{"formula": "Pd13Sn2", "sg": "P-1", "xc": "r2SCAN", "volume [Å3/atom]": 15.5}
{"formula": "V4AuSiC2", "sg": "P-6m2", "xc": "r2SCAN", "volume [Å3/atom]": 11.8}
{"formula": "WRh2Al", "sg": "P4/mmm", "xc": "HSE06", "volume [Å3/atom]": 13.7}
{"formula": "Cs2PdH6", "sg": "Fm-3m", "xc": "LAK", "volume [Å3/atom]": 20.4}